Simulation summary

MgRuCoSi in F-43m, (110) surface, 12.3 Å film / HISS / work function 4.10 eV
CuIr₈(110) surface in I4/mmm, t_film = 11.4 Å / DFT-PBEsol / work function 5.68 eV
La₂PdRu(110) surface in Fm3̄m, t_film = 12.6 Å / DFT (r2SCAN) / work function 3.04 eV
As₂HfNi₂(112̄0) surface in P3̄m1, t_film = 7.9 Å / vdW-DF-C09 / work function 4.46 eV
Cu₂Se₄Si(101) surface in I4̄2m, t_film = 9.5 Å / DFT (r2SCAN) / work function 5.67 eV
Al₆CoCu₂Rh(112̄0) surface in P3m1, t_film = 8.1 Å / hybrid DFT (HSE06) / work function 4.66 eV
GeIrMnTi(110) surface in F4̄3m, t_film = 6.3 Å / DFT-PBEsol / work function 4.56 eV
GeMn₃(101̄1) surface in P6₃/mmc, t_film = 15.0 Å / DFT-PBEsol (remark: doubtful) / work function 3.88 eV
Ba₂O₆SrTa(010) surface in C2/m, t_film = 9.1 Å / DFT-PBEsol / work function 5.47 eV
RuTa₈(100) surface in I4/mmm, t_film = 9.7 Å / DFT (r2SCAN) / work function 3.92 eV
BaSr3Zn2 in P4mm, (110) surface, 11.1 Å film / hybrid DFT (HSE06) / work function 2.65 eV
U2Pt2In in P42/mnm, (100) surface, 11.1 Å film / DFT (LDA) (remark: doubtful: the cells may differ in a second way, such as a distortion that only some of them made, so their differences needn't come from the stated change) / work function 3.55 eV